Simulation summary

lithium yttrium nickel arsenide LiYNi$_2$As$_2$ (space group P$\bar{3}$m1) by phonons alone in r2SCAN, at 300 K => mean free path of electrons at 300 K in r2SCAN 6.3 nm
yttrium platinum hydride YPt$_3$H (space group P6$_3$/mmc) by phonons alone in r2SCAN, at 300 K => mean free path of electrons at 300 K in r2SCAN 15.8 nm
ThB$_2$C$_2$ (space group P4/mbm) by phonons alone in r2SCAN, at 300 K => mean free path of electrons at 300 K in r2SCAN 8.3 nm
lanthanum iridium arsenide LaIrAs (space group I4$_1$md) by phonons alone in r2SCAN, at 300 K => mean free path of electrons at 300 K in r2SCAN 2.1 nm
lithium palladium platinum hydride Li$_2$PdPtH$_2$ (space group P4/mmm) by phonons alone in r2SCAN, at 300 K => mean free path of electrons at 300 K in r2SCAN 28.1 nm
intermetallic LiNiAl$_2$ (space group Fm$\bar{3}$m) by phonons alone in r2SCAN, at 300 K => mean free path of electrons at 300 K in r2SCAN 21.7 nm
intermetallic Sc$_2$RhIr (space group P4/mmm) by phonons alone in r2SCAN, at 300 K => mean free path of electrons at 300 K in r2SCAN 56.6 nm
Rh3BeZnSi (space group P3m1) by phonons alone in r2SCAN, at 300 K => mean free path of electrons at 300 K in r2SCAN 39.0 nm
SrYNi2P2 (space group P63/mmc) by phonons alone in r2SCAN, at 300 K => mean free path of electrons at 300 K in r2SCAN 10.6 nm
intermetallic ThZn$_4$ (space group I4/mmm) by phonons alone in r2SCAN, at 300 K => mean free path of electrons at 300 K in r2SCAN 7.1 nm
Zr$_2$AsN (space group P6$_3$/mmc) by phonons alone in r2SCAN, at 300 K => mean free path of electrons at 300 K in r2SCAN 15.1 nm
lithium strontium palladium hydride LiSr$_2$PdH$_5$ (space group Pmmm) by phonons alone in r2SCAN, at 300 K => mean free path of electrons at 300 K in r2SCAN 5.3 nm
lithium palladium indium silicide LiPd$_4$InSi (space group P4/mmm) by phonons alone in r2SCAN, at 300 K => mean free path of electrons at 300 K in r2SCAN 22.8 nm
nickel monoboride (NiB) (space group Cmcm) by phonons alone in r2SCAN, at 300 K => mean free path of electrons at 300 K in r2SCAN 12.2 nm
intermetallic LiSc$_2$Cd$_4$Al (space group P4/mmm) by phonons alone in r2SCAN, at 300 K => mean free path of electrons at 300 K in r2SCAN 10.4 nm
magnesium niobium boride MgNbB$_4$ (space group Immm) by phonons alone in r2SCAN, at 300 K => mean free path of electrons at 300 K in r2SCAN 14.3 nm
intermetallic ScSn$_2$ (space group I4$_1$/amd) by phonons alone in r2SCAN, at 300 K => mean free path of electrons at 300 K in r2SCAN 6.3 nm
intermetallic YbCd$_2$Sn (space group P4/mmm) by phonons alone in r2SCAN, at 300 K => mean free path of electrons at 300 K in r2SCAN 9.8 nm
WGaAl4 (space group P6322) by phonons alone in r2SCAN, at 300 K => mean free path of electrons at 300 K in r2SCAN 23.4 nm
intermetallic SrPd$_2$Ag$_3$ (space group Amm2) by phonons alone in r2SCAN, at 300 K => mean free path of electrons at 300 K in r2SCAN 25.6 nm
Zr2CdZnAl4 (space group P4/mmm) by phonons alone in r2SCAN, at 300 K => mean free path of electrons at 300 K in r2SCAN 23.0 nm
calcium gallium germanide Ca$_2$GaGe (space group Amm2) by phonons alone in r2SCAN, at 300 K => mean free path of electrons at 300 K in r2SCAN 10.3 nm
intermetallic CsRb$_2$ (space group P6$_3$/mmc) by phonons alone in r2SCAN, at 300 K => mean free path of electrons at 300 K in r2SCAN 36.5 nm
SrRh2BP (space group I4mm) by phonons alone in r2SCAN, at 300 K => mean free path of electrons at 300 K in r2SCAN 9.3 nm